Simulation summary

formula & space group & case & method & remark & result \\
\hline
In-Ga-O in the amorphous phase (In:Ga at. ratio 1:5) & - & Ga atom (bonded to 4 O; 2.07 Å from the defect) at an O vacancy holding one H (charge +1; as H on metal; the missing O was bonded to 3 Ga; nearest metals Ga at 1.9 Å, Ga at 2.1 Å, Ga at 2.4 Å, Ga at 3.4 Å and Ga at 3.6 Å) & LAK on r²SCAN geometries & such values missed their lab check; a learned potential made the glass; includes a lasting rearrangement of the glass & ⁷¹Ga quadrupole coupling constant (C_Q) 14.6 MHz \\
theta-Al$_{2}$O$_{3}$ & - & Hf dopant on an Al site (HfAl), at the Al site with 6 O neighbors (average distance 1.93 Å), spin moment 0 μB in the +1 charge state and 1 μB in the 0 charge state & HISS & such barriers missed their lab check, and real ones can be far lower & classical electron capture barrier at charge +1 from the configuration coordinate diagram 0.00 eV; Marcus barrier for electron capture in charge state +1 0.00 eV \\
trigonally bonded (sp²) a-BN & - & reaction B-N + HCl → B-Cl + H-N of one molecule with one B-N bond, for one 1.44 Å B–N bond chosen for its low-energy transition state, attacked B coordinated by 3 N, leaving N by 3 B, B–N–B angles 106° and 112° to that bond & r²SCAN+rVV10 & the glass is a bond-switching model & ZPVE contribution to the reactant-complex energy (w.r.t. the infinitely separated molecule and glass) 0.04 eV; ZPE-corrected minus uncorrected reaction energy (both measured from the free gas and the empty glass) 0.15 eV \\
gas-phase dissociative electron attachment e⁻ + NbCl5(NHMe2) → NbCl4(NHMe2) + Cl⁻ & - & - & PBE0-D3(BJ)//ωB97X-D3(BJ) & not checked against measurements & 0 K thermochemical threshold energy -0.64 eV \\
amorphous In-Ga-Zn-O (In:Ga:Zn = 10:1:1) & - & In atom (bonded to 5 O; to 6 O without the defect; 2.90 Å from the defect) at an O vacancy holding one H (charge +1; as H on metal; the missing O was bonded to 4 In; nearest metals In at 2.1 Å, In at 2.1 Å, In at 2.5 Å, In at 2.9 Å and Zn at 3.7 Å) & r²SCAN & such values missed their lab check, which had only other elements; a learned potential made the glass; the sign means little, as η is near 1 & quadrupole coupling constant C_Q of ¹¹⁵In 149 MHz; electric field gradient asymmetry parameter 0.99 \\
zinc-blende InP & - & Cd-P pair (CdIn–PIn), charge-state-specific ground-state geometry & r²SCAN & - & (+/0) defect level above the top of the valence band 0.92 eV; pressure coefficient of the (+1/0) charge transition level with respect to the valence band edge 24 meV/GPa; d[E$_{C}$ − ε(+1/0)]/dP 61 meV/GPa \\
ordered Hf$_{0.5}$Zr$_{0.5}$O$_{2}$ & Pc & Al-Ti pair (AlZr–TiHf), polar orthorhombic phase, Hf and Zr in alternate (001) planes, charge -1, atom: O with 1 Ti at 1.89 Å, 1 Zr at 2.06 Å and 1 Hf at 2.17 Å, 1.9 Å from the defect & HSE06 ΔSCF on r²SCAN geometries & such values missed their lab check & O 1s binding energy shift with respect to the corresponding site in the pristine bulk -0.75 eV; O 1s XPS chemical shift vs. the mean of all oxygen sites in the defect-free crystal -0.52 eV \\
initially adsorbate-free monoclinic HfO$_{2}$(001) (restructured, HBr uptake of 11.4 molecules nm⁻²) & - & A = 1.05 nm² per surface cell & r²SCAN+rVV10 & a rebuilt layer, which a real surface needn't reach & ⟨q$_{Bader}$⟩ after modification, surface Hf coordinated by 1 added Br 2.71 e; mean Hf–O back-bond length before modification, for back bonds that stay intact, surface Hf bonded to 1 of the added Br 2.101 Å; average length of the unbroken Hf–O back bonds after surface modification, for surface Hf atoms with 1 added Br attached 2.108 Å \\
ScAl & Pm$\bar{3}$m & migration of the S interstitial & r²SCAN + harmonic transition-state theory & not checked against measurements; the whole cell distorts at a saddle, so it may depend much on the cell's size; most of the impurity would be trapped at vacancies, so a measured diffusivity would be lower & log10 of the diffusion coefficient in m²/s at 100 °C -21.1; log10 of the diffusion coefficient in m²/s at 400 °C -14.4; log10 of the diffusion coefficient in m²/s at 800 °C -11.3; effective activation energy of diffusivity, −k$_{B}$ d(ln D)/d(1/T), at 400 °C 1.12 eV; log10 of the diffusion pre-exponential factor D$_{0}$ (m²/s) at 400 °C -6.0 \\
near-interface V_Ge in a SiO$_{2}$/Si$_{0.5}$Ge$_{0.5}$(001) stack (Si$_{0.5}$Ge$_{0.5}$ strained to the Si lattice) & - & 6.4 angstroms inside the Si$_{0.5}$Ge$_{0.5}$ from interface 1, at a site with 2 Ge and 2 Si bonds & TASK & one site in one model; one charge is only metastable; a nearby site is lower; a lower state of another sort isn't counted; the same calculation in HSE06 missed its lab check & trap energy E$_{T}$ − E$_{V}$ for the +1/0 transition, with respect to the Si$_{0.5}$Ge$_{0.5}$ valence band -0.53 eV; trap energy E$_{T}$ − E$_{V}$ for the -2/-3 transition, with respect to the Si$_{0.5}$Ge$_{0.5}$ valence band 0.97 eV \\
an extra O atom in amorphous TiB2 & - & mean over cells, without zero-point energy & r²SCAN & not checked against measurements; the glass itself settled at a site, which makes this unsure; the glass itself settled at a saddle, which makes this unsure; a most stable site has a host atom moved to another place, and a lower one may have been missed; an unconverged hop may be higher; a lower path may have been missed; for H in metallic glasses such barriers are mostly above the measured ones; a learned potential made the glass & diffusivity activation energy (E$_{a}$) 3.67 eV \\
elementary step Ni(CH$_{3}$N(CH$_{3}$)CH$_{2}$CHN(CH$_{3}$)CH$_{3}$)_ad → Ni_ad + CH$_{3}$N(CH$_{3}$)CH$_{2}$CHN(CH$_{3}$)CH$_{3}$_ad on aluminum-terminated NiAl(100) & - & - & rev-vdW-DF2 & this method missed its lab check & energy barrier for the surface reaction from the adsorbed initial state 1.23 eV \\
Ga-Zn-O in the amorphous phase (Ga:Zn at. ratio 1:2) & - & Zn atom (bonded to 4 O; 3.24 Å from the defect) at an O vacancy holding two H (charge 0; as two H on metals; the missing O was bonded to 1 Ga and 3 Zn; nearest metals Ga at 1.8 Å, Zn at 2.1 Å, Zn at 2.2 Å, Zn at 3.1 Å and Zn at 3.2 Å) & r²SCAN & not checked against measurements; a learned potential made the glass; includes a lasting rearrangement of the glass; with the core hole its sign may differ & Zn 1s binding energy shift in the initial-state approximation, relative to the Zn mean in the pristine film 0.04 eV; Zn 1s binding energy shift without final-state effects, relative to the same atom in the absence of the defect 0.02 eV \\
gas-phase abstraction reaction of Br atoms with AlH(CH$_{3}$)$_{2}$ to give Al(CH$_{3}$)$_{2}$ and HBr & - & - & ωB97M-V//ωB97X-D3(BJ) & - & 298 K reaction enthalpy 5.3 kJ mol⁻¹; molar Gibbs energy change on reaction at 100 °C and a pressure of 1 bar -1.3 kJ mol⁻¹; molar Gibbs energy change on reaction at 200 °C and a pressure of 1 bar -3.2 kJ mol⁻¹; molar Gibbs energy change on reaction at 300 °C and a pressure of 1 bar -5.0 kJ mol⁻¹; molar Gibbs energy change on reaction at 400 °C and a pressure of 1 bar -6.7 kJ mol⁻¹ \\
a shorted capacitor of tetragonal (P42/nmc) Hf0.5Zr0.5O2 (100) between RuAl(110) electrodes & - & 8 cation planes thick, ordered alloy, clamped to the polar phase's lattice, pseudocubic indices, fourfold axis in the plane along the polar phase's long axis, CsCl-type RuAl strained to fit the film, abrupt single-domain model & r²SCAN+rVV10 & not checked against measurements & minimum in-plane principal strain applied to the electrode to match the film (positive for tension) 1.6 %; maximum in-plane principal strain applied to the electrode to match the film (positive for tension) 3.4 % \\
MgZn7Se8 & F-43m & interstitial P, an ordered alloy & G0W0 from r²SCAN + r²SCAN relaxation energies & a lower state may be missing; the guest may have taken a host atom's site; a charge may not be stable; an unsure finite-size correction; the host's gap may be too narrow; not converged with the cell's size; not checked against measurements & (3+/+) defect level above the top of the valence band 0.41 eV \\
Ge(100)-(2×1), with one H on each dimer atom & - & band of the umbrella of CH3 bonded to C (mixed with the wag of CH2 bonded to C and N; one mode per cell) at the reacting site after the step Ge-H* + Hf(NEtMe)4 → Ge-NEtMe* + HfH(NEtMe)3, 1.3 nm² cell & GGA-PBEsol & the product may have lower forms & harmonic wavenumber 1327 cm⁻¹ \\
pristine monoclinic ZrO$_{2}$($\bar{1}$11) & - & N atom (bonded to 2 C and Si) of intact adsorbed SiH(NMe2)3, surface coverage 0.75 nm⁻² & HSE06 ΔSCF on r²SCAN+rVV10 geometries & its lab check passed, but had no case like this & N 1s BE (vs. E$_{vac}$ of the adsorbate-free surface, one-point calibration to experiment) 403.07 eV \\
gaseous Se(NH2)(OiPr) & - & name: amido(isopropoxo)selenium & binary-encounter-Bethe (BEB) theory on G0W0 levels//ωB97X-D3(BJ) & this method missed its lab check & peak electron-impact TICS 17.6 Å² \\
Pd2Al3 & P-3m1 & free-standing 0.52 nm thick (0001) film, 5 atomic layers, both faces Al-terminated and cut 1.02 Å above the next Pd layer & r²SCAN & - & g(E$_{F}$), electronic density of states per atom at the Fermi level 0.264 states/(eV atom) \\
Sn-doped InN (P63mc, 2.78% of In sites substituted, 8.9×10²⁰ cm⁻³) & - & periodic charge-neutral doping, pristine r2SCAN lattice constants, SOC not included & r²SCAN & the same calculation in HSE06 missed its lab check & Fermi level position with respect to the valence band edge (E$_{F}$ − E$_{v}$) 1.610 eV; blue shift of the absorption edge 1.701 eV; electron optical effective mass 0.427 m0; Drude plasma frequency 1.70 eV \\
bond-breaking step RhF$_{6}$* → RhF$_{5}$* + fluorine adatom on rhodium (111) with a preadsorbed C$_{2}$H$_{5}$ density of 5.0 nm⁻² & - & lateral cell area: 1.01 nm² & optB88-vdW//rev-vdW-DF2 & the same calculation in rev-vdW-DF2 missed its lab check on clean surfaces' barriers; it binds differently on the clean surface & transition-state destabilisation relative to the clean surface, both energies referenced to the gas (positive = less stable) 0.28 eV \\
short-circuited W(110)/Hf$_{0.5}$Zr$_{0.5}$O$_{2}$(001)/W(110) capacitor with a polar Pca2_1 film & - & 8 cation planes thick, ordered alloy, bcc W strained to fit the film, abrupt single-domain model, polarization counted from cubic fluorite, with Mg in place of all the outermost cations and 1 O removed for each outermost cation at its top interface, polarized away from the top interface & LDA on r²SCAN+rVV10 geometries & not checked against measurements; the film became distorted at an interface & E$_{⊥}$ in the film (normal to the film plane, negative if opposing P) -4.0 MV/cm \\
MoN & Pnma & Cr diffusing by the vacancy mechanism, on the Mo site, paired with a V_Mo, axes b < c < a & r²SCAN & this method missed its lab check; the perfect host can distort, which makes this less sure & activation energy for diffusion with a frozen-in vacancy concentration 2.33 eV \\
adsorbate-free Pt (111) facet & - & surface Pt atom (bonded to 9 Pt, and to C of the adsorbate; 0.3 Å above the adsorbate-free surface's top heavy atom) beside the adsorbed product of the step SiMe3* → SiMe2* + Me* (earlier: SiMe3(NMe2) dissociates at its bond to NMe2), surface coverage 0.94 nm⁻² & r²SCAN ΔSCF on r²SCAN+rVV10 geometries & its lab check passed, but had no case like this; the program warned about the relaxation's electronic state; the product may have lower forms & BE(Pt 4f7/2) relative to the Fermi edge with single-line experimental calibration 71.56 eV; XPS chemical shift of Pt 4f7/2 from the substrate component 0.50 eV; initial-state term of ΔE$_{B}$(Pt 4f7/2) relative to the substrate line 0.05 eV; screening component of the substrate-referenced platinum 4f7/2 binding-energy shift 0.45 eV \\
diamond cubic Si & Fd-3m & Pt on Si's site next to S on Si's site, charge +1, spin 1/2, about C1 symmetry & PBEsol on HSE06 geometries & - & net spin magnetization summed over all Pt sites 0.16 electrons; net spin magnetization summed over all S sites 0.03 electrons; net spin magnetization summed over all Si sites 0.82 electrons \\
diamond (C) & - & Al-vacancy pair (AlC–VC), N↑ − N↓ equivalent to 0 μB at q = +1 and 1 μB at q = 0 & HSE & - & (+/0) defect level above the top of the valence band 0.67 eV; (+/0) defect level below the bottom of the conduction band 4.62 eV \\
adsorbate-free AlN(10$\bar{1}$0) & - & ordered monolayer of the amine C4H11N (R-NH2 → RNH2*, R = butyl), 2.59 molecules/nm², 2 per cell & BEEF-vdW on rev-vdW-DF2 geometries & this kind of calculation missed its lab check; such changes were mostly too negative; protons moved, so the layer isn't quite the equation's product & surface-dipole contribution to the work function change on coating (vacuum-level step, no band bending) -1.00 eV \\
wurtzite GaN & - & In-Li pair (InGa–LiGa), charge -1, spin 1/2, about Cs symmetry, nucleus: Ga with 4 N at 1.93 to 1.96 Å, 1.94 Å from the atom with the most spin, mean of 2 alike & DD-PBE0 on HSE06 geometries & - & ⁶⁹Ga quadrupolar coupling constant C$_{Q}$ 15.2 MHz; site spin magnetisation (Voronoi-cell integration) -0.005 electrons \\
adsorbate-free Cu (111) facet & - & surface Cu atom (bonded to 9 Cu, and to N of the adsorbate; 0.1 Å above the adsorbate-free surface's top heavy atom; one of 2 alike) beside the adsorbed product of the step N2H4 → NHNH2* + H* (N2H4 dissociates at a bond to H), surface coverage 1.14 nm⁻² & RPBE ΔSCF on r²SCAN+rVV10 geometries & the product may have lower forms & BE(Cu 2p3/2) relative to the Fermi edge with single-line experimental calibration 932.56 eV; XPS chemical shift of Cu 2p3/2 from the substrate component -0.26 eV \\
amorphous In-Zn oxide (In:Zn = 5:1) & - & O atom (neighbours Zn at 2.01 Å (which has 4 O), In at 2.09 Å (6 O), In at 2.13 Å (6 O), In at 2.35 Å (6 O)), defect-free, quenched sample 1, 1 eV broadening, energy scale calibrated to ZnO's measured peak & LAK with a full core hole on r²SCAN geometries & such values missed their lab check; a learned potential made the glass & O K-edge onset energy (σ = 0.25 Mb) 531.88 eV; O K-edge XAS intensity-weighted average energy (IWAE, 528–548 eV) 538.08 eV; location of the 1st of 2 maxima in the O K-edge absorption cross-section 533.4 eV; energy of the 2nd of 2 maxima in the oxygen K-edge X-ray absorption spectrum 538.3 eV \\
In-Zn-O in the amorphous phase (In:Zn at. ratio 1:2) & - & O atom (bonded to 2 In and 2 Zn; 2.78 Å from the defect) at interstitial H (charge -1; as H on metal; nearest metals Zn at 1.8 Å, In at 2.0 Å, Zn at 2.8 Å, Zn at 3.0 Å and In at 3.0 Å) & LAK on r²SCAN geometries & such values missed their lab check; a learned potential made the glass; usually not the lowest form at this charge; the sign means little, as η is near 1 & nuclear quadrupole coupling constant C_Q of ¹⁷O -2.04 MHz \\